Relaxed structures from a DFT study of these cases:
- the reaction YCl3(py)* + pyridine(g) → YCl3(py)2* (py = pyridine) at a top Y atom (originally bonded to 5 O) on bare bixbyite Y2O3(111)
- the reaction YCl3(py)2* + 3 H* (on O) → Y vacancy holding 3 H + YCl3(py)2(g) (py = pyridine) at a top Y atom (originally bonded to 5 O) on bare bixbyite Y2O3(111)
- the reaction Y* + 3 HCl(g) + 2 pyridine(g) → Y vacancy holding 3 H + YCl3(py)2(g) (py = pyridine) at a top Y atom (originally bonded to 5 O) on bare bixbyite Y2O3(111)
- the etch reaction 1/2 Y2O3(s) + 3 HCl(g) + 2 pyridine(g) → YCl3(py)2(g) + 1.5 H2O(g) (py = pyridine) of bulk Y2O3 (Ia-3)
- a top Y atom (originally bonded to 5 O) carrying 3 Cl and 1 py (the surface has 3 H on its O atoms; py = pyridine) on bare bixbyite Y2O3(111)
- a top Y atom (originally bonded to 5 O) carrying 3 Cl and 2 py (the surface has 3 H on its O atoms; py = pyridine) on bare bixbyite Y2O3(111)

They can include metastable forms and reference structures, such as a clean host or a free molecule. Learned potentials proposed many of the starting structures, and made any amorphous part.

A slab (C10Cl3H13N2O72Y48), relaxed in r2SCAN+rVV10 with the first 40 atoms held:
148
Lattice="14.9658 0 0 -7.4829 12.9608 0 0 0 27.5" pbc="T T F"
O -0.028 6.558 6
O -1.793 9.699 6
O 1.81 9.658 6
O 3.585 6.307 6.317
O -3.818 6.697 6.316
O 0.222 12.912 6.317
O 9.199 3.11 6.449
O 7.665 6.412 6.45
O 10.955 0.029 6.457
O 5.573 3.434 6.451
O 2.027 3.454 6.459
O 9.457 9.473 6.458
Y -0.003 8.639 6.75
Y 7.278 2.026 6.811
Y 9.565 5.29 6.811
Y 5.596 5.64 6.811
Y -1.866 5.791 6.893
Y 3.394 8.45 6.894
Y -1.538 11.675 6.894
Y 11.103 2.109 7.04
Y 3.754 2.286 7.041
Y 1.62 5.534 7.039
Y 7.582 8.562 7.041
Y -3.504 8.785 7.039
Y 1.873 11.597 7.039
Y 0.318 2.337 7.259
Y -5.621 11.512 7.259
Y 5.294 12.068 7.259
O 1.976 0.774 7.368
O 13.301 1.325 7.368
O 7.161 10.857 7.368
O 5.379 0.816 7.641
O 11.563 4.25 7.64
O 5.496 7.889 7.642
O -0.355 4.382 7.806
O 3.86 10.463 7.805
O -3.515 11.071 7.805
O -1.696 7.598 8.076
O 1.743 7.694 8.076
O -0.058 10.624 8.076
O 7.525 2.273 8.972
O 5.647 5.281 8.973
O 9.216 5.415 8.963
O 11.022 1.905 9.216
O 3.625 2.484 9.218
O 7.831 8.573 9.198
O 2.037 12.134 9.345
O 1.988 5.141 9.368
O -4.047 8.658 9.355
O -5.792 11.652 9.435
O 0.275 2.099 9.457
O 5.52 12.155 9.451
Y 2.141 0.885 9.8
Y 5.624 1.335 9.849
Y 5.852 7.443 9.8
Y 7.179 10.657 9.819
Y 13.097 1.39 9.9
Y 10.969 4.154 9.851
Y -0.003 4.322 9.993
Y 7.492 4.315 10.008
Y -3.742 10.79 9.996
Y 3.73 10.778 9.998
Y 3.94 4.492 10.211
Y 1.804 7.289 10.204
Y 9.387 7.289 10.21
Y -2.159 7.734 10.189
Y 0.303 10.959 10.207
Y 9.142 1.219 10.251
O -0.298 6.518 10.605
O 1.969 9.483 10.648
O -1.714 9.924 10.583
O -2.001 3.508 10.711
O 5.485 9.44 10.656
O -3.439 12.934 10.68
O 3.914 6.767 10.791
O 7.197 0.086 10.941
O 11.326 6.154 10.861
O 9.214 3.383 11.003
O 7.441 6.376 11.024
O 5.723 3.256 11.054
O 1.703 1.036 11.952
O 7.589 10.961 11.951
O 13.085 0.998 12.103
O 0.343 4.234 12.247
O 3.769 11.063 12.166
O 9.663 0.665 12.287
H 8.022 2.715 12.328
O -3.918 10.588 12.273
O 3.374 4.385 12.42
O 9.578 7.828 12.379
O 0.208 10.701 12.558
O 1.6 7.381 12.729
O -1.97 7.86 12.652
Y -1.86 10.025 12.746
Y -0.321 6.312 12.767
Y -1.51 3.125 12.944
Y 2.214 9.662 12.91
Y -4.027 12.849 12.908
Y 3.783 6.585 12.958
Y 5.656 9.937 12.957
Y 1.893 2.837 13.148
Y 11.199 6.391 13.078
Y 0.389 12.872 13.149
O 7.529 2.472 13.15
Y 5.353 3.462 13.214
Y 7.657 6.655 13.191
Y 9.057 9.924 13.159
O 5.715 5.655 13.309
Y 3.98 12.863 13.302
Y 7.451 12.946 13.274
O -2.047 5.157 13.597
O 4.023 8.619 13.585
O 3.859 1.916 13.696
O 7.312 8.695 13.776
O -1.902 12.18 13.818
O 9.345 5.307 13.91
O 0.06 2.075 14.037
O -5.673 11.944 14.032
O 5.756 11.826 14.057
O 2.17 11.604 14.31
Y 8.915 3.382 14.659
H -1.921 12.577 14.698
Cl 11.429 2.31 14.784
H 2.012 11.747 15.249
N -3.777 7.832 15.299
H -1.791 8.361 15.284
H 9.185 7.423 15.536
C -2.786 8.692 15.57
C 9.953 8.172 15.695
Cl 8.082 0.865 15.774
Cl 6.587 4.036 15.769
H 11.361 4.999 16.041
C -2.99 9.932 16.16
C -5.321 9.407 16.253
H -2.149 10.587 16.356
H 8.615 9.649 16.485
C -4.293 10.319 16.459
H -4.507 11.306 16.848
N 9.725 4.094 16.924
C 10.835 4.843 16.978
H 8.174 3.235 17.967
C 9.065 3.845 18.061
C 11.308 5.389 18.16
H -2.763 5.998 18.15
C 9.479 4.343 19.286
C 10.616 5.137 19.336
H 8.913 4.111 20.179
H 10.961 5.547 20.277

A slab (C10Cl3H13N2O72Y48), relaxed in r2SCAN+rVV10 with the first 40 atoms held:
148
Lattice="14.9658 0 0 -7.4829 12.9608 0 0 0 27.5" pbc="T T F"
O -0.028 6.558 6
O -1.793 9.699 6
O 1.81 9.658 6
O 3.585 6.307 6.317
O -3.818 6.697 6.316
O 0.222 12.912 6.317
O 9.199 3.11 6.449
O 7.665 6.412 6.45
O 10.955 0.029 6.457
O 5.573 3.434 6.451
O 2.027 3.454 6.459
O 9.457 9.473 6.458
Y -0.003 8.639 6.75
Y 7.278 2.026 6.811
Y 9.565 5.29 6.811
Y 5.596 5.64 6.811
Y -1.866 5.791 6.893
Y 3.394 8.45 6.894
Y -1.538 11.675 6.894
Y 11.103 2.109 7.04
Y 3.754 2.286 7.041
Y 1.62 5.534 7.039
Y 7.582 8.562 7.041
Y -3.504 8.785 7.039
Y 1.873 11.597 7.039
Y 0.318 2.337 7.259
Y -5.621 11.512 7.259
Y 5.294 12.068 7.259
O 1.976 0.774 7.368
O 13.301 1.325 7.368
O 7.161 10.857 7.368
O 5.379 0.816 7.641
O 11.563 4.25 7.64
O 5.496 7.889 7.642
O -0.355 4.382 7.806
O 3.86 10.463 7.805
O -3.515 11.071 7.805
O -1.696 7.598 8.076
O 1.743 7.694 8.076
O -0.058 10.624 8.076
O 7.512 2.279 8.967
O 5.645 5.279 8.977
O 9.216 5.426 8.959
O 11.029 1.897 9.211
O 3.625 2.487 9.224
O 7.831 8.576 9.198
O 2.032 12.134 9.335
O 1.99 5.145 9.375
O -4.046 8.658 9.355
O -5.79 11.651 9.436
O 0.278 2.103 9.459
O 5.52 12.157 9.45
Y 2.142 0.884 9.809
Y 10.972 4.142 9.835
Y 5.848 7.444 9.8
Y 7.177 10.66 9.817
Y 5.62 1.339 9.851
Y 13.101 1.391 9.901
Y -0.001 4.327 9.997
Y 7.498 4.311 10.017
Y -3.738 10.794 9.997
Y 3.727 10.786 9.998
Y 9.135 1.226 10.243
Y 3.943 4.491 10.221
Y 1.806 7.293 10.212
Y 9.382 7.292 10.198
Y -2.157 7.737 10.182
Y 0.306 10.968 10.209
O -0.304 6.528 10.62
O -1.705 9.911 10.585
O -1.997 3.511 10.711
O 5.483 9.444 10.652
O 1.971 9.488 10.65
O -3.44 12.932 10.685
O 11.33 6.143 10.841
O 3.918 6.768 10.799
O 7.182 0.095 10.942
O 9.231 3.379 10.96
O 7.441 6.384 11.019
O 5.737 3.252 11.074
O 7.587 10.97 11.946
O 1.707 1.033 11.962
O 13.092 1.003 12.106
O 9.66 0.617 12.246
O 3.773 11.065 12.168
O 0.352 4.242 12.252
O -3.914 10.579 12.264
O 3.39 4.389 12.431
O 9.6 7.811 12.388
H 8.174 2.86 12.486
O 0.216 10.707 12.556
O 1.603 7.386 12.73
O -2.012 7.852 12.711
Y -1.853 10.019 12.744
Y -0.325 6.322 12.783
Y -1.497 3.126 12.942
Y 2.215 9.671 12.914
Y -4.018 12.839 12.925
Y 11.172 6.31 13.007
Y 3.789 6.588 12.968
Y 5.653 9.945 12.956
Y 9.054 9.92 13.14
Y 0.39 12.884 13.146
Y 1.908 2.838 13.152
Y 5.382 3.466 13.229
Y 7.666 6.653 13.182
O 7.64 2.613 13.281
O 5.724 5.659 13.339
Y 3.976 12.875 13.29
Y 7.458 12.944 13.285
O -2.043 5.152 13.594
O 4.024 8.625 13.593
O 3.879 1.917 13.68
O 9.313 5.237 13.811
O 7.311 8.702 13.754
O -1.923 12.131 13.825
O 0.067 2.077 14.042
O -5.671 11.916 14.031
O 5.749 11.838 14.059
O 2.178 11.636 14.318
Cl 11.323 2.397 14.701
H -1.866 12.495 14.718
Y 8.824 3.521 14.977
H 1.966 11.756 15.248
Cl 7.847 0.788 15.739
Cl 6.427 4.104 15.912
H -2.541 7.478 15.976
C -3.607 7.349 16.124
H -4.105 9.456 16.07
H 11.487 5.202 16.228
C -4.476 8.439 16.17
C 10.837 6.071 16.282
C 9.137 8.202 16.376
H 8.417 9.009 16.415
N 9.53 5.835 16.457
C 8.708 6.885 16.516
H 7.653 6.656 16.646
H 10.794 1.479 17.043
N 9.422 2.956 17.465
C 10.241 1.963 17.837
H 8.045 4.349 18.097
C 8.713 3.564 18.425
C 10.393 1.558 19.153
H 11.076 0.753 19.388
C 8.793 3.215 19.764
C 9.653 2.193 20.138
H 8.186 3.738 20.49
H 9.742 1.896 21.177

A slab (C10Cl3H13N2O72Y48), relaxed in r2SCAN+rVV10 with the first 40 atoms held:
148
Lattice="14.9658 0 0 -7.4829 12.9608 0 0 0 27.5" pbc="T T F"
O -0.028 6.558 6
O -1.793 9.699 6
O 1.81 9.658 6
O 3.585 6.307 6.317
O -3.818 6.697 6.316
O 0.222 12.912 6.317
O 9.199 3.11 6.449
O 7.665 6.412 6.45
O 10.955 0.029 6.457
O 5.573 3.434 6.451
O 2.027 3.454 6.459
O 9.457 9.473 6.458
Y -0.003 8.639 6.75
Y 7.278 2.026 6.811
Y 9.565 5.29 6.811
Y 5.596 5.64 6.811
Y -1.866 5.791 6.893
Y 3.394 8.45 6.894
Y -1.538 11.675 6.894
Y 11.103 2.109 7.04
Y 3.754 2.286 7.041
Y 1.62 5.534 7.039
Y 7.582 8.562 7.041
Y -3.504 8.785 7.039
Y 1.873 11.597 7.039
Y 0.318 2.337 7.259
Y -5.621 11.512 7.259
Y 5.294 12.068 7.259
O 1.976 0.774 7.368
O 13.301 1.325 7.368
O 7.161 10.857 7.368
O 5.379 0.816 7.641
O 11.563 4.25 7.64
O 5.496 7.889 7.642
O -0.355 4.382 7.806
O 3.86 10.463 7.805
O -3.515 11.071 7.805
O -1.696 7.598 8.076
O 1.743 7.694 8.076
O -0.058 10.624 8.076
O 7.522 2.285 8.991
O 5.654 5.273 8.991
O 9.193 5.421 8.97
O 11.019 1.904 9.226
O 3.63 2.485 9.225
O 7.819 8.566 9.207
O -4.057 8.644 9.34
O 2.011 5.145 9.37
O -5.807 11.65 9.431
O 2.037 12.148 9.354
O 5.521 12.162 9.449
O 0.277 2.108 9.455
Y 2.141 0.874 9.826
Y 5.616 1.306 9.842
Y 10.988 4.159 9.836
Y 5.854 7.451 9.812
Y 7.17 10.663 9.82
Y 13.097 1.398 9.897
Y 0.007 4.326 9.992
Y -3.754 10.791 9.998
Y 3.729 10.795 9.995
Y 7.502 4.305 10.066
Y 3.953 4.479 10.211
Y 1.817 7.289 10.19
Y 9.379 7.293 10.2
Y -2.142 7.76 10.169
Y 0.309 10.95 10.193
Y 9.128 1.231 10.322
O -1.718 9.931 10.547
O -0.279 6.539 10.611
O 1.996 9.469 10.634
O -1.98 3.523 10.705
O 5.468 9.448 10.657
O -3.447 12.925 10.675
O 11.349 6.166 10.82
O 3.933 6.76 10.832
O 7.175 0.063 10.924
O 9.273 3.426 11.009
O 5.738 3.206 11.103
O 7.377 6.369 11.107
O 1.696 1.04 11.957
O 7.548 10.982 11.953
O 13.046 1.018 12.104
O 0.397 4.246 12.234
O -3.989 10.519 12.217
O 3.744 11.081 12.173
O 9.535 0.629 12.348
O 3.495 4.413 12.444
O 9.576 7.807 12.355
H 8.344 3.759 12.509
O 0.241 10.61 12.512
O 1.629 7.38 12.747
O -1.954 7.854 12.701
Y -1.888 10.072 12.73
Y -0.301 6.321 12.776
Y -1.482 3.13 12.933
Y 2.215 9.68 12.894
Y -3.665 6.429 12.998
Y 3.695 6.629 12.979
Y 5.651 9.955 12.968
Y -3.919 12.796 12.98
Y 1.924 2.822 13.132
Y 9.028 9.932 13.134
Y 0.192 12.71 13.146
Y 5.397 3.415 13.219
O 7.71 4.091 13.201
Y 7.813 6.617 13.258
Y 3.924 12.903 13.275
Y 7.464 12.945 13.289
O -1.993 5.151 13.569
O 4.014 8.634 13.609
O -1.91 12.082 13.552
O 3.887 1.94 13.666
O 7.294 8.658 13.723
O 5.531 5.678 13.942
O 0.083 2.089 14.037
O -5.68 11.914 14.02
O 5.711 11.86 14.053
O 9.641 5.701 14.19
O 2.064 11.657 14.4
Cl 11.286 2.398 14.663
H 5.797 5.754 14.875
Cl 7.111 1.768 14.987
Y 9.03 3.918 15.096
H 2.068 11.484 15.345
H 9.663 0.817 16.37
Cl 7.273 5.384 16.411
H 9.712 6.792 16.528
N 10.76 5.038 16.746
C 10.61 6.355 16.947
H 11.943 3.385 17.071
C 9.482 1.268 17.339
N 9.159 2.566 17.332
C 11.848 4.449 17.251
C -3.434 7.12 17.646
H -3.613 8.177 17.79
C -2.139 5.139 17.953
C -2.299 6.501 18.154
H -1.273 4.608 18.327
H 2.384 12.438 18.448
C 9.586 0.52 18.501
C 8.908 3.155 18.507
H 8.635 4.202 18.462
H -1.557 7.071 18.701
C 9.329 1.139 19.716
C 8.976 2.48 19.717
H 9.399 0.584 20.644
H 8.758 3.005 20.637

A slab (C10Cl3H13N2O72Y48), relaxed in r2SCAN+rVV10 with the first 40 atoms held:
148
Lattice="14.9658 0 0 -7.4829 12.9608 0 0 0 27.5" pbc="T T F"
O -0.028 6.558 6
O -1.793 9.699 6
O 1.81 9.658 6
O 3.585 6.307 6.317
O -3.818 6.697 6.316
O 0.222 12.912 6.317
O 9.199 3.11 6.449
O 7.665 6.412 6.45
O 10.955 0.029 6.457
O 5.573 3.434 6.451
O 2.027 3.454 6.459
O 9.457 9.473 6.458
Y -0.003 8.639 6.75
Y 7.278 2.026 6.811
Y 9.565 5.29 6.811
Y 5.596 5.64 6.811
Y -1.866 5.791 6.893
Y 3.394 8.45 6.894
Y -1.538 11.675 6.894
Y 11.103 2.109 7.04
Y 3.754 2.286 7.041
Y 1.62 5.534 7.039
Y 7.582 8.562 7.041
Y -3.504 8.785 7.039
Y 1.873 11.597 7.039
Y 0.318 2.337 7.259
Y -5.621 11.512 7.259
Y 5.294 12.068 7.259
O 1.976 0.774 7.368
O 13.301 1.325 7.368
O 7.161 10.857 7.368
O 5.379 0.816 7.641
O 11.563 4.25 7.64
O 5.496 7.889 7.642
O -0.355 4.382 7.806
O 3.86 10.463 7.805
O -3.515 11.071 7.805
O -1.696 7.598 8.076
O 1.743 7.694 8.076
O -0.058 10.624 8.076
O 7.601 2.264 9.024
O 5.637 5.274 8.968
O 9.207 5.386 8.957
O 10.978 1.934 9.248
O 3.641 2.477 9.224
O 7.816 8.56 9.209
O -4.069 8.641 9.346
O 1.99 5.128 9.351
O -5.808 11.649 9.43
O 2.043 12.182 9.418
O 5.512 12.151 9.441
O 0.27 2.085 9.454
Y 2.144 0.865 9.827
Y 11.053 4.186 9.773
Y 5.836 7.45 9.817
Y 7.169 10.655 9.817
Y 5.616 1.308 9.856
Y 13.094 1.378 9.907
Y 7.417 4.343 9.937
Y 0.008 4.307 9.997
Y -3.753 10.782 10.003
Y 3.721 10.766 9.997
Y 3.914 4.485 10.223
Y 1.777 7.289 10.195
Y 9.378 7.272 10.225
Y -2.164 7.747 10.196
Y 0.28 10.946 10.222
Y 9.149 1.192 10.398
O -0.312 6.493 10.574
O 1.96 9.478 10.613
O -1.731 9.933 10.559
O -2.003 3.503 10.69
O 5.458 9.439 10.656
O -3.423 12.928 10.683
O 11.32 6.133 10.815
O 3.886 6.768 10.76
O 7.243 0.098 10.971
O 7.432 6.331 11.013
O 5.75 3.243 11.068
O 9.246 3.508 11.099
O 1.677 0.986 11.949
H 9.344 4.079 11.917
O 7.547 10.935 11.946
O 13.021 0.977 12.085
O 3.697 11.112 12.145
H 7.15 2.219 12.201
O 0.32 4.212 12.234
O -4 10.508 12.212
O 3.312 4.378 12.389
O 9.557 7.729 12.416
O 0.191 10.624 12.516
O 9.561 1.054 12.638
O -2.005 7.794 12.579
Y -0.348 6.297 12.742
O 1.561 7.388 12.69
Y -1.913 10.021 12.764
Y 3.721 6.598 12.93
Y 2.175 9.657 12.894
Y -1.518 3.09 12.954
Y 11.198 6.315 13.032
Y 5.635 9.907 12.962
Y -3.944 12.791 12.994
Y 1.854 2.789 13.128
Y 9.029 9.874 13.114
O 7.121 2.144 13.166
O 5.634 5.686 13.181
Y 7.635 6.513 13.209
Y 5.253 3.481 13.263
Y 0.117 12.731 13.273
Y 3.938 12.854 13.347
Y 7.452 12.899 13.278
O 9.415 4.898 13.367
O -2.037 5.124 13.594
O 3.982 8.622 13.569
O -1.945 12.055 13.62
O 3.786 1.933 13.721
O 7.279 8.598 13.712
O 0.037 2.028 14.023
O 5.714 11.802 14.046
O -5.693 11.87 14.03
Y 9.055 2.878 14.166
O 2.102 11.55 14.304
Cl 11.645 2.177 14.888
H 1.966 11.723 15.24
N -3.629 7.743 15.289
Cl 6.931 4.235 15.395
H -1.704 7.053 15.408
H 9.443 8.561 15.398
C -4.458 8.77 15.536
C -2.33 7.929 15.554
Cl 8.118 0.828 15.793
H 9.594 5.727 15.821
C -4.032 10.026 15.947
C -1.806 9.148 15.972
C -2.665 10.231 16.13
H -4.746 10.833 16.059
H -0.744 9.247 16.163
H -2.283 11.209 16.394
N 9.733 3.803 16.518
C 9.824 5.124 16.691
H 9.921 1.954 17.397
C 10 3.02 17.569
C 10.186 5.713 17.892
H 10.25 6.791 17.966
C 10.351 3.521 18.812
C 10.45 4.894 18.979
H 10.547 2.838 19.629
H 10.726 5.317 19.938

A slab (C10Cl3H13N2O72Y48), relaxed in r2SCAN+rVV10 with the first 40 atoms held:
148
Lattice="14.9658 0 0 -7.4829 12.9608 0 0 0 27.5" pbc="T T F"
O -0.028 6.558 6
O -1.793 9.699 6
O 1.81 9.658 6
O 3.585 6.307 6.317
O -3.818 6.697 6.316
O 0.222 12.912 6.317
O 9.199 3.11 6.449
O 7.665 6.412 6.45
O 10.955 0.029 6.457
O 5.573 3.434 6.451
O 2.027 3.454 6.459
O 9.457 9.473 6.458
Y -0.003 8.639 6.75
Y 7.278 2.026 6.811
Y 9.565 5.29 6.811
Y 5.596 5.64 6.811
Y -1.866 5.791 6.893
Y 3.394 8.45 6.894
Y -1.538 11.675 6.894
Y 11.103 2.109 7.04
Y 3.754 2.286 7.041
Y 1.62 5.534 7.039
Y 7.582 8.562 7.041
Y -3.504 8.785 7.039
Y 1.873 11.597 7.039
Y 0.318 2.337 7.259
Y -5.621 11.512 7.259
Y 5.294 12.068 7.259
O 1.976 0.774 7.368
O 13.301 1.325 7.368
O 7.161 10.857 7.368
O 5.379 0.816 7.641
O 11.563 4.25 7.64
O 5.496 7.889 7.642
O -0.355 4.382 7.806
O 3.86 10.463 7.805
O -3.515 11.071 7.805
O -1.696 7.598 8.076
O 1.743 7.694 8.076
O -0.058 10.624 8.076
O 7.571 2.299 8.997
O 5.676 5.272 8.975
O 9.212 5.399 8.982
O 10.982 1.94 9.225
O 3.648 2.469 9.221
O 7.82 8.558 9.217
O 1.995 5.136 9.338
O 2.038 12.152 9.345
O -4.05 8.643 9.371
O -5.803 11.663 9.444
O 5.518 12.16 9.443
O 0.257 2.089 9.453
Y 5.611 1.302 9.843
Y 11.051 4.188 9.774
Y 5.817 7.448 9.841
Y 7.177 10.661 9.824
Y 2.128 0.898 9.895
Y 13.093 1.389 9.886
Y 0.005 4.327 9.995
Y 7.438 4.344 9.983
Y -3.757 10.797 10.013
Y 3.735 10.784 9.99
Y 3.917 4.49 10.173
Y 1.819 7.28 10.225
Y 9.373 7.299 10.243
Y -2.096 7.748 10.197
Y 0.303 10.919 10.186
Y 9.124 1.158 10.287
O 1.997 9.492 10.579
O -1.719 9.927 10.568
O -2.017 3.51 10.665
O -0.285 6.487 10.653
O 5.466 9.451 10.656
O -3.44 12.946 10.71
O 11.354 6.163 10.811
O 3.918 6.716 10.85
O 7.19 0.046 10.904
O 5.817 3.2 11.1
O 9.279 3.456 11.103
O 7.4 6.347 11.081
O 1.689 1.077 12.027
H 9.353 3.73 12.032
O 7.545 10.976 11.954
O 13.001 1.004 12.086
O 0.295 4.158 12.186
O -3.985 10.541 12.241
O 3.729 11.065 12.168
O 9.549 0.678 12.329
O 3.398 4.286 12.275
O 9.588 7.796 12.434
O 1.6 7.47 12.546
O 0.238 10.617 12.505
O -1.931 7.828 12.726
Y -1.895 10.066 12.749
Y 2.207 9.616 12.847
Y -1.53 3.099 12.91
Y -0.185 6.221 12.889
Y -3.672 6.414 12.951
Y 5.614 9.924 12.972
Y -3.958 12.851 13.024
Y 3.604 6.468 13.105
Y 9.021 9.937 13.14
Y 0.204 12.7 13.117
Y 5.224 3.445 13.162
Y 1.838 2.963 13.312
Y 7.6 6.619 13.281
Y 3.915 12.871 13.277
Y 7.459 12.953 13.295
O 9.451 5.145 13.543
O 5.641 5.553 13.525
O -2.048 5.107 13.59
O 3.988 8.556 13.59
O -1.888 12.128 13.572
O 7.276 8.674 13.723
O 3.791 1.975 13.809
O 5.695 11.839 14.045
O -0.028 2.073 14.077
O -5.694 11.91 14.05
O 1.77 5.278 14.359
O 2.037 11.689 14.391
Cl 7.428 2.251 14.623
Cl 11.404 2.25 14.929
Y 9.392 4.022 15.233
H 1.737 5.346 15.317
H 2.07 11.522 15.336
H 9.917 7.211 15.985
N 11.19 5.595 16.145
Cl 7.74 5.804 16.17
C 10.946 6.92 16.174
H -2.349 4.117 16.349
C -2.53 5.182 16.412
C -3.043 7.859 16.463
H -3.296 8.912 16.472
C -1.505 6.056 16.752
C -1.76 7.416 16.771
H 9.787 1.209 17.032
H -0.524 5.657 16.975
H -0.978 8.124 17.022
N 9.471 3.147 17.659
C 9.649 1.843 17.902
H 9.145 5.013 18.462
C 9.308 3.969 18.704
C 9.674 1.313 19.181
H 9.824 0.25 19.321
C 9.324 3.523 20.016
C 9.51 2.17 20.26
H 9.189 4.229 20.825
H 9.526 1.79 21.274

A slab (C10Cl3H13N2O72Y48), relaxed in r2SCAN+rVV10 with the first 40 atoms held:
148
Lattice="14.9658 0 0 -7.4829 12.9608 0 0 0 27.5" pbc="T T F"
O -0.028 6.558 6
O -1.793 9.699 6
O 1.81 9.658 6
O 3.585 6.307 6.317
O -3.818 6.697 6.316
O 0.222 12.912 6.317
O 9.199 3.11 6.449
O 7.665 6.412 6.45
O 10.955 0.029 6.457
O 5.573 3.434 6.451
O 2.027 3.454 6.459
O 9.457 9.473 6.458
Y -0.003 8.639 6.75
Y 7.278 2.026 6.811
Y 9.565 5.29 6.811
Y 5.596 5.64 6.811
Y -1.866 5.791 6.893
Y 3.394 8.45 6.894
Y -1.538 11.675 6.894
Y 11.103 2.109 7.04
Y 3.754 2.286 7.041
Y 1.62 5.534 7.039
Y 7.582 8.562 7.041
Y -3.504 8.785 7.039
Y 1.873 11.597 7.039
Y 0.318 2.337 7.259
Y -5.621 11.512 7.259
Y 5.294 12.068 7.259
O 1.976 0.774 7.368
O 13.301 1.325 7.368
O 7.161 10.857 7.368
O 5.379 0.816 7.641
O 11.563 4.25 7.64
O 5.496 7.889 7.642
O -0.355 4.382 7.806
O 3.86 10.463 7.805
O -3.515 11.071 7.805
O -1.696 7.598 8.076
O 1.743 7.694 8.076
O -0.058 10.624 8.076
O 7.513 2.265 8.987
O 5.66 5.262 8.976
O 9.2 5.427 8.957
O 11.03 1.897 9.221
O 3.637 2.491 9.22
O 7.813 8.573 9.196
O -4.05 8.668 9.339
O 2.014 5.124 9.367
O -5.816 11.68 9.432
O 2.032 12.122 9.366
O 0.264 2.108 9.452
O 5.527 12.157 9.468
Y 2.134 0.889 9.816
Y 5.622 1.307 9.84
Y 10.969 4.201 9.844
Y 5.866 7.439 9.803
Y 7.191 10.647 9.845
Y 13.085 1.392 9.88
Y 0.011 4.321 9.977
Y 7.535 4.298 10.049
Y -3.748 10.807 10.002
Y 3.723 10.783 10.001
Y 3.965 4.486 10.178
Y 1.833 7.271 10.201
Y 9.38 7.306 10.194
Y -2.135 7.771 10.184
Y 0.275 10.914 10.212
Y 9.135 1.227 10.314
O -0.252 6.493 10.585
O -1.754 9.958 10.597
O 4.008 0.028 10.698
O -2.003 3.538 10.698
O 5.482 9.433 10.679
O 1.986 9.455 10.65
O 3.948 6.742 10.813
O 7.171 0.04 10.925
O 9.282 3.397 10.94
O 11.326 6.216 10.873
O 5.758 3.213 11.13
O 7.391 6.352 11.073
O 1.612 1.115 11.973
O 7.584 10.953 11.988
O 13.048 1.059 12.126
O -4.026 10.64 12.183
O 3.747 11.054 12.19
O 9.554 0.597 12.338
O 0.274 4.174 12.29
O 9.483 7.864 12.292
O 3.361 4.377 12.399
O -1.849 7.843 12.519
O 0.197 10.562 12.571
O 1.652 7.326 12.733
Y -0.314 6.332 12.751
Y -2.019 10.038 12.848
Y -1.652 3.228 12.851
Y 2.203 9.627 12.891
Y 3.82 6.593 12.976
Y 5.674 9.939 12.978
Y -3.932 12.83 12.984
Y 1.907 2.866 13.126
Y -3.725 6.704 13.081
Y 0.185 12.664 13.11
Y 5.27 3.467 13.195
Y 7.664 6.688 13.249
Y 7.461 12.828 13.163
Y 9.182 9.872 13.307
Y 3.91 12.875 13.276
O 5.711 5.568 13.515
O -2.105 5.212 13.592
O 4.031 8.611 13.611
O -1.922 12.14 13.584
O 3.783 1.991 13.766
O 7.314 8.709 13.811
O 9.483 5.524 13.912
O -5.692 11.988 14.041
O 5.729 11.866 14.05
O -0.002 2.121 14.255
O -3.784 8.823 14.346
O 2.072 11.673 14.42
Cl 7.447 2.232 14.53
Cl 11.471 2.306 14.89
H -0.222 1.981 15.18
Y 9.359 4.043 15.28
H -3.641 8.836 15.296
H 2.092 11.461 15.356
H 12.589 4.099 16.445
Cl 7.506 5.392 16.464
H 9.687 0.916 16.58
N 11.033 5.44 16.575
C -2.655 5.091 16.776
H 9.607 6.916 16.762
C 10.647 6.671 16.948
C -1.728 5.939 17.361
C 9.548 1.395 17.543
N 9.397 2.725 17.525
H -0.709 5.602 17.504
C -3.453 7.579 17.539
C -2.132 7.207 17.75
H -3.818 8.558 17.825
H -1.432 7.895 18.209
H 9.061 4.426 18.63
C 9.538 0.652 18.712
C 9.216 3.355 18.691
H 2.186 12.54 18.67
C 9.364 1.313 19.919
C 9.198 2.691 19.908
H 9.05 3.249 20.823
H 9.355 0.764 20.853
